* antipolar orthorhombic (Pbca) Hf0.5Zr0.5O2 with Ge on 6.25% of the cation sites, clamped to the polar phase's (111) plane at -1% biaxial strain, in its own lowest orientation, one quasi-random Hf15Zr15Ge2O64 cell: LDA (remark: not checked against measurements) minimum pseudocubic lattice parameter 4.950 Å, intermediate-length cell edge in the pseudocubic setting 4.987 Å, length of the longest pseudocubic cell edge 5.169 Å
* HfO₂ in the tetragonal P42/nmc phase with 12.5% cerium substitution on the cation sublattice, stress-free, one quasi-random Hf28Ce4O64 cell: HSE06 (remark: not checked against measurements; the tetragonal cell is distorted, and is tetragonal only on average) minimum pseudocubic lattice parameter 5.138 Å, intermediate-length cell edge in the pseudocubic setting 5.144 Å, length of the longest pseudocubic cell edge 5.171 Å
* (Y, Sc)-codoped Pbcn HfO₂ with 6.25% Y and 6.25% Sc on the cation sublattice and 3.12% compensating vacancies on the O sublattice, stress-free, one quasi-random Hf28Y2Sc2O62 cell: r²SCAN (remark: not checked against measurements) minimum pseudocubic lattice parameter 4.955 Å, intermediate-length cell edge in the pseudocubic setting 5.240 Å, length of the longest pseudocubic cell edge 5.710 Å
* tetragonal (P42/nmc) HfO2 with Si on 6.25% of the cation sites and Ce on 6.25% of the cation sites, stress-free, one quasi-random Hf28Si2Ce2O64 cell: PBEsol (remark: not checked against measurements; the tetragonal cell is distorted, and is tetragonal only on average) minimum pseudocubic lattice parameter 5.047 Å, intermediate-length cell edge in the pseudocubic setting 5.059 Å, length of the longest pseudocubic cell edge 5.246 Å
* t-phase (P42/nmc) HfO₂ with Ce dopants on 6.25% of cation sites filling adjacent cation planes in turn, planes normal to c in the polar phase, stress-free, Hf30Ce2O64 cell: HSE06 (remark: not checked against measurements) minimum pseudocubic lattice parameter 5.080 Å, intermediate-length cell edge in the pseudocubic setting 5.081 Å, length of the longest pseudocubic cell edge 5.205 Å
* Hf₀.₅Zr₀.₅O₂ with the monoclinic P21/c structure, Mg acceptors on 6.25% of the cation sublattice, O-site vacancies (3.12%) providing charge compensation, clamped to the polar phase's (001) plane at 0% biaxial strain, in its own lowest orientation, one quasi-random Hf15Zr15Mg2O62 cell: LDA (remark: not checked against measurements) minimum pseudocubic lattice parameter 5.002 Å, intermediate-length cell edge in the pseudocubic setting 5.167 Å, length of the longest pseudocubic cell edge 5.235 Å
* t-phase Hf₀.₅Zr₀.₅O₂ (space group P42/nmc), clamped to the polar phase's (001) plane at -1% biaxial strain, in its own lowest orientation, one quasi-random Hf16Zr16O64 cell: LDA (remark: not checked against measurements) minimum pseudocubic lattice parameter 4.947 Å, intermediate-length cell edge in the pseudocubic setting 5.032 Å, length of the longest pseudocubic cell edge 5.146 Å
* Hf₀.₅Zr₀.₅O₂ in the tetragonal P42/nmc phase with 6.25% cerium substitution on the cation sublattice, clamped to the polar phase's (001) plane at -1% biaxial strain, in its own lowest orientation, one quasi-random Hf15Zr15Ce2O64 cell: r²SCAN (remark: not checked against measurements) minimum pseudocubic lattice parameter 5.028 Å, intermediate-length cell edge in the pseudocubic setting 5.121 Å, length of the longest pseudocubic cell edge 5.233 Å
* monoclinic (P21/c) Hf0.5Zr0.5O2 with Fe on 6.25% of the cation sites and compensating vacancies on 1.56% of the O sites, stress-free, one quasi-random Hf15Zr15Fe2O63 cell: LDA (remark: not checked against measurements) minimum pseudocubic lattice parameter 5.067 Å, intermediate-length cell edge in the pseudocubic setting 5.137 Å, length of the longest pseudocubic cell edge 5.228 Å
* Hf₀.₅Zr₀.₅O₂ with the monoclinic P21/c structure, Sm acceptors on 12.5% of the cation sublattice, O-site vacancies (3.12%) providing charge compensation, stress-free, one quasi-random Hf14Zr14Sm4O62 cell: r2SCAN+rVV10 (remark: not checked against measurements) minimum pseudocubic lattice parameter 5.171 Å, intermediate-length cell edge in the pseudocubic setting 5.238 Å, length of the longest pseudocubic cell edge 5.319 Å
* Hf₀.₅Zr₀.₅O₂ in the tetragonal P42/nmc structure with Mn replacing 3.12% of the cations, charge-balanced by vacancies on 1.56% of the O sites, stress-free, one quasi-random Zr16Hf15MnO63 cell: LDA (remark: not checked against measurements) minimum pseudocubic lattice parameter 5.019 Å, intermediate-length cell edge in the pseudocubic setting 5.019 Å, length of the longest pseudocubic cell edge 5.096 Å
* Ce-doped m-Hf₀.₅Zr₀.₅O₂ (P21/c), 6.25 cat% Ce, stress-free, one quasi-random Hf15Zr15Ce2O64 cell: HSE06 (remark: not checked against measurements) minimum pseudocubic lattice parameter 5.166 Å, intermediate-length cell edge in the pseudocubic setting 5.202 Å, length of the longest pseudocubic cell edge 5.341 Å
* monoclinic (P21/c) Hf0.5Zr0.5O2 with Sc on 3.12% of the cation sites and Ta on 3.12% of the cation sites, stress-free, one quasi-random Hf15Zr15ScTaO64 cell: LDA (remark: not checked against measurements) minimum pseudocubic lattice parameter 5.060 Å, intermediate-length cell edge in the pseudocubic setting 5.154 Å, length of the longest pseudocubic cell edge 5.221 Å
* P21/c HfO₂ with 9.38% of the cations replaced by Ga and 9.38% by P, stress-free, one quasi-random Hf26Ga3P3O64 cell: PBEsol (remark: not checked against measurements) minimum pseudocubic lattice parameter 5.075 Å, intermediate-length cell edge in the pseudocubic setting 5.169 Å, length of the longest pseudocubic cell edge 5.332 Å
* tetragonal (P42/nmc) HfO2, clamped to the polar phase's (101) plane at 0% biaxial strain, in its own lowest orientation: r²SCAN (remark: not checked against measurements) minimum pseudocubic lattice parameter 5.030 Å, intermediate-length cell edge in the pseudocubic setting 5.066 Å, length of the longest pseudocubic cell edge 5.208 Å
* ZrO₂ with the monoclinic P21/c structure, Be acceptors on 3.12% of the cation sublattice, O-site vacancies (1.56%) providing charge compensation, stress-free, one quasi-random Zr31BeO63 cell: r²SCAN (remark: not checked against measurements) minimum pseudocubic lattice parameter 5.145 Å, intermediate-length cell edge in the pseudocubic setting 5.216 Å, length of the longest pseudocubic cell edge 5.335 Å
* ZrO₂ with the monoclinic P21/c structure, Ba acceptors on 3.12% of the cation sublattice, O-site vacancies (1.56%) providing charge compensation, clamped to the polar phase's (001) plane at -2% biaxial strain, in its own lowest orientation, one quasi-random Zr31BaO63 cell: r²SCAN (remark: not checked against measurements) minimum pseudocubic lattice parameter 4.973 Å, intermediate-length cell edge in the pseudocubic setting 5.202 Å, length of the longest pseudocubic cell edge 5.400 Å
* monoclinic (P21/c) HfO2 with Sc on 12.5% of the cation sites and Ta on 12.5% of the cation sites, stress-free, one quasi-random Hf24Sc4Ta4O64 cell: HSE06 (remark: not checked against measurements) minimum pseudocubic lattice parameter 5.101 Å, intermediate-length cell edge in the pseudocubic setting 5.150 Å, length of the longest pseudocubic cell edge 5.280 Å
* lanthanum and gadolinium co-doped monoclinic HfO₂ (P21/c) on 3.12% and 3.12% of cation sites respectively, with 1.56% of O sites vacant for charge compensation, stress-free, one quasi-random Hf30LaGdO63 cell: LDA (remark: not checked against measurements) minimum pseudocubic lattice parameter 5.072 Å, intermediate-length cell edge in the pseudocubic setting 5.169 Å, length of the longest pseudocubic cell edge 5.234 Å
* ZrO₂ in the tetragonal P42/nmc structure with Sm replacing 18.8% of the cations, charge-balanced by vacancies on 4.69% of the O sites, stress-free, one quasi-random Zr26Sm6O61 cell: r²SCAN (remark: not checked against measurements; the tetragonal cell is distorted, and is tetragonal only on average; nearer to cubic than to tetragonal) minimum pseudocubic lattice parameter 5.185 Å, intermediate-length cell edge in the pseudocubic setting 5.192 Å, length of the longest pseudocubic cell edge 5.197 Å
* antipolar orthorhombic (Pbca) Hf0.5Zr0.5O2 with B on 12.5% of the cation sites and compensating vacancies on 3.12% of the O sites, stress-free, one quasi-random Hf14Zr14B4O62 cell: r²SCAN (remark: not checked against measurements) minimum pseudocubic lattice parameter 5.036 Å, intermediate-length cell edge in the pseudocubic setting 5.105 Å, length of the longest pseudocubic cell edge 5.216 Å
* tetragonal (P42/nmc) ZrO2 with La on 12.5% of the cation sites and compensating vacancies on 3.12% of the O sites, with the dopants clustered on neighbouring sites, stress-free, Zr28La4O62 cell: r2SCAN+rVV10 (remark: not checked against measurements; the tetragonal cell is distorted, and is tetragonal only on average) minimum pseudocubic lattice parameter 5.164 Å, intermediate-length cell edge in the pseudocubic setting 5.175 Å, length of the longest pseudocubic cell edge 5.244 Å
* antipolar orthorhombic (Pbca) Hf0.5Zr0.5O2 with C on 12.5% of the cation sites, stress-free, one quasi-random Hf14Zr14C4O64 cell: r²SCAN (remark: not checked against measurements) minimum pseudocubic lattice parameter 5.037 Å, intermediate-length cell edge in the pseudocubic setting 5.115 Å, length of the longest pseudocubic cell edge 5.257 Å
* yttrium and scandium co-doped monoclinic ZrO₂ (P21/c) on 3.12% and 3.12% of cation sites respectively, with 1.56% of O sites vacant for charge compensation, stress-free, one quasi-random Zr30YScO63 cell: r2SCAN+rVV10 (remark: not checked against measurements) minimum pseudocubic lattice parameter 5.145 Å, intermediate-length cell edge in the pseudocubic setting 5.232 Å, length of the longest pseudocubic cell edge 5.296 Å
* Ge-doped m-ZrO₂ (P21/c), 6.25 cat% Ge, clamped to the polar phase's (001) plane at +2% biaxial strain, in its own lowest orientation, one quasi-random Zr30Ge2O64 cell: LDA (remark: not checked against measurements) minimum pseudocubic lattice parameter 5.073 Å, intermediate-length cell edge in the pseudocubic setting 5.098 Å, length of the longest pseudocubic cell edge 5.333 Å
* tetragonal (P42/nmc) HfO2 with Mn on 3.12% of the cation sites and compensating vacancies on 1.56% of the O sites, stress-free, one quasi-random Hf31MnO63 cell: PBEsol (remark: not checked against measurements) minimum pseudocubic lattice parameter 5.054 Å, intermediate-length cell edge in the pseudocubic setting 5.074 Å, length of the longest pseudocubic cell edge 5.158 Å
* antipolar orthorhombic (Pbca) HfO2 with Si on 6.25% of the cation sites, clamped to the polar phase's (001) plane at -3% biaxial strain, in its own lowest orientation, one quasi-random Hf30Si2O64 cell: PBEsol (remark: not checked against measurements) minimum pseudocubic lattice parameter 4.838 Å, intermediate-length cell edge in the pseudocubic setting 5.107 Å, length of the longest pseudocubic cell edge 5.213 Å
* Hf₀.₅Zr₀.₅O₂ in the tetragonal P42/nmc structure with Be replacing 3.12% of the cations, charge-balanced by vacancies on 1.56% of the O sites, stress-free, one quasi-random Zr16Hf15BeO63 cell: r²SCAN (remark: not checked against measurements) minimum pseudocubic lattice parameter 5.078 Å, intermediate-length cell edge in the pseudocubic setting 5.081 Å, length of the longest pseudocubic cell edge 5.211 Å
* tetragonal polymorph of HfO₂ (P42/nmc) with 6.25% of its cation sites taken by Lu and 6.25% by Ta, stress-free, one quasi-random Hf28Lu2Ta2O64 cell: HSE06 (remark: not checked against measurements; the tetragonal cell is distorted, and is tetragonal only on average) minimum pseudocubic lattice parameter 5.076 Å, intermediate-length cell edge in the pseudocubic setting 5.081 Å, length of the longest pseudocubic cell edge 5.231 Å
* P42/nmc tetragonal Hf₀.₅Zr₀.₅O₂:N (3.12% of anion sites) with charge-compensating V_O (1.56% of O sites), clamped to the polar phase's (001) plane at 0% biaxial strain, in its own lowest orientation, one quasi-random Hf16Zr16O61N2 cell: LDA (remark: not checked against measurements) minimum pseudocubic lattice parameter 4.999 Å, intermediate-length cell edge in the pseudocubic setting 5.021 Å, length of the longest pseudocubic cell edge 5.194 Å
* ZrO₂ in the tetragonal P42/nmc phase with 25% germanium substitution on the cation sublattice, stress-free, one quasi-random Zr24Ge8O64 cell: r²SCAN (remark: not checked against measurements; the tetragonal cell is distorted, and is tetragonal only on average) minimum pseudocubic lattice parameter 5.020 Å, intermediate-length cell edge in the pseudocubic setting 5.047 Å, length of the longest pseudocubic cell edge 5.294 Å
* HfO₂ with the monoclinic P21/c structure, Sm acceptors on 6.25% of the cation sublattice, O-site vacancies (1.56%) providing charge compensation, stress-free, one quasi-random Hf30Sm2O63 cell: r²SCAN (remark: not checked against measurements) minimum pseudocubic lattice parameter 5.160 Å, intermediate-length cell edge in the pseudocubic setting 5.196 Å, length of the longest pseudocubic cell edge 5.332 Å